formula; symmetry; system; method; harmonic average of the effective mass of holes over crystal directions [m_0]; energy relative to the unstrained structure [meV/atom]; shear stress [GPa]
trigonal ordered Ga0.625Al0.375Se0.875S0.125; P3m1, #156; +1.5% shear strain between [11-20] and [0001]; r2SCAN+D3(BJ); 0.612; 0.152; 0.135